DFT results

Ir(SO4)2 (C2/m) by r2SCAN+rVV10 → minimum S–O interatomic distance 1.41 Å, minimum Ir–O interatomic distance 1.97 Å
Hf2C (Fd-3m) by r²SCAN → minimum Hf–C interatomic distance 2.26 Å
Ag2HgGeTe2S2 (Fmm2) by r2SCAN+rVV10 → minimum Ge–S interatomic distance 2.25 Å, minimum Ag–S interatomic distance 2.50 Å, minimum Ge–Te interatomic distance 2.58 Å, minimum Hg–Te interatomic distance 2.76 Å
Al2BeSiN4 (I-42m) by r²SCAN → minimum Si–N interatomic distance 1.76 Å, minimum Be–N interatomic distance 1.82 Å, minimum Al–N interatomic distance 1.87 Å
Li2SnF6 (P42/mnm) by r²SCAN → minimum Sn–F interatomic distance 1.97 Å, minimum Li–F interatomic distance 1.99 Å
Ca2Bi2O5 (P-1) by r²SCAN → minimum Bi–O interatomic distance 2.05 Å, minimum Ca–O interatomic distance 2.25 Å
Tm2BaS4 (Pnma) by r2SCAN+rVV10 → minimum Tm–S interatomic distance 2.65 Å, minimum Ba–S interatomic distance 3.16 Å
V2Ni2O7 (P2_1/c) by r2SCAN+U → minimum V–O interatomic distance 1.64 Å, minimum Ni–O interatomic distance 2.00 Å
Sr4PbI4 (C2/m) by r2SCAN+rVV10 → minimum Sr–Pb interatomic distance 3.17 Å, minimum Sr–I interatomic distance 3.36 Å
Cu3Mn (Pm-3m) by r²SCAN → minimum Mn–Cu interatomic distance 2.60 Å
AlYTeO6 (P-31c) by r²SCAN → minimum Al–O interatomic distance 1.91 Å, minimum Te–O interatomic distance 1.92 Å, minimum Y–O interatomic distance 2.30 Å
BiTlPo2 (R-3m) by r2SCAN+rVV10 → minimum Bi–Po interatomic distance 3.23 Å, minimum Tl–Po interatomic distance 3.41 Å
ScAgCaF6 (P4_2nm) by r²SCAN → minimum Sc–F interatomic distance 2.02 Å, minimum Ca–F interatomic distance 2.24 Å, minimum Ag–F interatomic distance 2.37 Å
La6Ge2RuS14 (P3) by r²SCAN → minimum Ge–S interatomic distance 2.18 Å, minimum Ru–S interatomic distance 2.50 Å, minimum La–S interatomic distance 2.81 Å
tetragonal Na3PS4 (P-421c) by r²SCAN → minimum P–S interatomic distance 2.06 Å, minimum Na–S interatomic distance 2.82 Å
CdLiNa6 (C2/m) by r²SCAN → minimum Na–Cd interatomic distance 3.30 Å, minimum Na–Li interatomic distance 3.30 Å, shortest Na–Na distance 3.58 Å